When the reaction SiHCl(g) + H* → SiH2Cl* (insertion in a surface bond) at a surface Si atom on H-covered 4H-SiC(11-20) (1.07 nm² cell) is calculated with ωB97M-V//r²SCAN+rVV10 (remark: not checked against measurements), the activation barrier from the adsorbed state is 0.46 eV, the TS energy vs. separated reactants is -0.22 eV and the reverse barrier is 1.69 eV.

When the reaction NH2* + benzaldehyde → N=C7H6* + H2O on amorphous Si3N4 surface with 4.3 NH2 nm⁻² and 4.3 NH nm⁻² (surface cell area 1.16 nm²) is calculated with r²SCAN+rVV10 (remark: this method missed its lab check on barriers; its edge-sharing tetrahedra may be unusually reactive; one patch of a glass that a learned potential made; the saddle may be that of another motion; the slab has a lower form), the Ea from the adsorbed state is 1.62 eV and the apparent activation energy relative to the separated reactants is 0.79 eV.

We ran ωB97M-V//r²SCAN+rVV10 on the reaction B2H6(g) → BH3* + BH3(g) (dissociative adsorption; one BH3 stays on the Si atom) at the two atoms of one dimer (bare Si and bare Ge) on hydrogen-passivated (2×1) reconstruction of the silicon (001) surface, outside the reaction site (2.36 nm² supercell) (remark: r2SCAN+rVV10 missed its lab check on barriers; a lower path may exist; no saddle was found) and found that its activation barrier from the adsorbed state is 1.03 eV and its overall energy barrier including desorption (largest rise from any state to a later one) is 1.03 eV.

We ran r²SCAN+rVV10 on the reaction O-H* + WCl5 → O-WCl4* + HCl on Cu2O(100) with 5.6 bridging OH per nm² (a model of copper's native oxide) (1.43 nm² cell) (remark: this method missed its lab check on barriers; a lower, reacted state exists; an electron probably moves on adsorption; includes a rearrangement of the surface) and found that its Ea from the adsorbed state is 0.68 eV.

When the etch step (*O)2Si(OH)2 + HF(g) → (*O)SiF(OH)2 + *OH (HF breaking the Si-O back bond; once the site has reacted with 1 H2O) on amorphous SiO2 with a surface OH density of 4.1 nm⁻² (reacting Si initially has O nearest neighbors at 1.61, 1.63, 1.63 and 1.63 Å and loses its bond to the one at 1.63 Å, 1.45 nm² cell) is calculated with HSE06-D3(BJ)//r²SCAN+rVV10 (remark: r2SCAN+rVV10 missed its lab check on barriers; one patch of a glass that a learned potential made; one site of one small amorphous model; the surface is metastable, as it has a lower form), the energy barrier from the adsorbed reactants to the transition state is 1.35 eV, the ETS (relative to separated reactants) is 0.79 eV and the reverse barrier is 1.12 eV.

We ran HSE06-D3(BJ)//r²SCAN+rVV10 on the reaction Al(CH3)3(g) + H* → Al(CH3)2* + CH4(g) (exchange with a surface group; the molecule's C atom bonds to the surface group's H atom, and the rest of the molecule stays on the surface) at a surface N atom on H-covered GaN(000-1) (H on three top atoms in four, 1.05 nm² cell) (remark: not checked against measurements) and found that its activation barrier from the adsorbed state is 1.47 eV, its TS energy vs. separated reactants is -1.03 eV and its energy barrier of the reverse surface reaction, from adsorbed products is 1.02 eV.

We ran r²SCAN+rVV10 on the ligand transfer F* + BCl3 → Cl* + BFCl2, which hands Cl to a top Al atom (originally bonded to 3 O and 3 F; already with 1 Cl in place of as many F) on fluorinated α-Al2O3(0001) with 15.3 F/nm² (1.37 nm² supercell) (remark: this method missed its lab check on barriers; a surface atom is also pulled from its site) and found that its intrinsic activation energy (relative to the adsorbed reactant) is 2.29 eV, its ETS relative to the separated reactants is 1.96 eV and its transition-state energy relative to the adsorbed products is 0.16 eV.

We ran rev-vdW-DF2//r²SCAN+rVV10 on the reaction N-AlMe(OiPr)* + H → N-Al(OiPr)(CH2)* + H2 (hydrogen abstraction by a radical; following N-H* + AlMe2(OiPr) → N-AlMe(OiPr)* + CH4; the grafted Al is bonded to one N and one NH2 of the surface) on AlN(10-10), with one NH2 on each top Al and one H on each top N (0.93 nm² cell) (remark: not checked against measurements) and found that its activation barrier from the adsorbed state is 0.32 eV, its TS energy vs. separated reactants is -0.02 eV and its energy barrier of the reverse surface reaction, from adsorbed products is 0.37 eV.

We ran r²SCAN+rVV10 on the reaction O-H* + SiH3(NiPr2) → O-SiH3* + HNiPr2 (first ligand exchange) on amorphous InGaZnO4 with 6.9 OH/nm² (1.16 nm² supercell) (remark: this method missed its lab check on barriers; a higher saddle may lie on the way; one patch of a glass that a learned potential made) and found that its activation barrier from the adsorbed state is 0.54 eV, its TS energy vs. separated reactants is -0.42 eV and its overall energy barrier including desorption (largest rise from any state to a later one) is 0.54 eV.

When the etch step *ZrF5 + HCl(g) → *ZrF5-Cl + H (on 1 O) (HCl splitting its H-Cl bond) on fluorinated monoclinic ZrO2(-111), with 18.0 F per nm² (cell area 1.33 nm²) is calculated with rev-vdW-DF2//r²SCAN+rVV10 (remark: not checked against measurements; a lower path may exist; a surface atom is also pulled from its site; the surface is metastable, as it has a lower form), the energy barrier from the adsorbed reactants to the transition state is 1.46 eV, the ETS (relative to separated reactants) is 1.16 eV and the overall energy barrier (largest rise from any state to a later one) is 1.46 eV.

When the reaction [C6H5S]* + Ru(tmm)(CO)3 → [C6H5S]Ru(tmm)(CO)2* + CO (Ru(tmm)(CO)3 = tricarbonyl(trimethylenemethane)ruthenium) at a full inhibitor layer of benzenethiol (bound by PhSH → C6H5S* + ½ H2; 2.8 per nm²), less one molecule per cell, on bare (100) face of TiN (surface cell area 1.78 nm²) is calculated with r²SCAN+rVV10 (remark: not checked against measurements; an unconfirmed saddle; its electronic state is in doubt), the Ea from the adsorbed state is 1.68 eV.

We ran ωB97M-V//r²SCAN+rVV10 on the ligand transfer F* + Sn(acac)2 → acac* + SnF(acac), which hands acac to a top Zr atom (originally bonded to 6 F) on β-ZrF4 (100) surface (1.54 nm² supercell) (remark: r2SCAN+rVV10 missed its lab check on barriers; a lower path may exist) and found that its intrinsic activation energy (relative to the adsorbed reactant) is 0.03 eV, its ETS relative to the separated reactants is -1.82 eV, its transition-state energy relative to the adsorbed products is 1.13 eV and its overall barrier including desorption (largest rise from any state to a later one) is 1.71 eV.

We ran r²SCAN+rVV10 on the etch step (*Si)2(*SiH)SiF + HF(g) → (*Si)2SiF2 + *SiH2 (HF breaking the Si-Si dimer bond; doped with P; P in place of a subsurface Si, two bonds from the site) on Si(100)-(2×1), with one H on each dimer atom (1.18 nm² cell) (remark: this method missed its lab check on barriers; a state is metallic, and so sensitive to the k-mesh; for very heavy doping, and the dopant's effect is uncertain by about 0.1 eV) and found that its energy barrier from the adsorbed reactants to the transition state is 1.47 eV, its ETS (relative to separated reactants) is 1.08 eV and its reverse barrier is 2.50 eV.

When the reaction TiCl4 → TiCl3* + Cl* on clean Co(0001) (surface cell area 0.84 nm²) is calculated with RPBE//r²SCAN+rVV10 (remark: r2SCAN+rVV10 missed its lab check on barriers), the Ea from the adsorbed state is 0.24 eV and the apparent activation energy relative to the separated reactants is -0.14 eV.

When the etch step *MoF + *F → MoF2(g) (the Mo is an adatom, and takes F from the terrace) on Mo(110) with a terrace F coverage of 3.6 nm⁻² (1.12 nm² supercell) is calculated with RPBE//r²SCAN+rVV10 (remark: not checked against measurements; a higher saddle may lie on the way), the activation energy barrier is 0.85 eV and the transition-state energy relative to the adsorbed products is 0.56 eV.

We ran r²SCAN+rVV10 on the reaction Cl* + H* → HCl(g) (recombinative desorption) at the two atoms of one dimer (Si-Cl and Si-H) on otherwise clean Si0.75Ge0.25(001)-2×1, strained to the lattice of Si (−1.0%) (2.36 nm² cell) (remark: this method missed its lab check on barriers; a lower path may exist; no saddle was found; one random arrangement of the alloy) and found that its barrier height is 2.86 eV.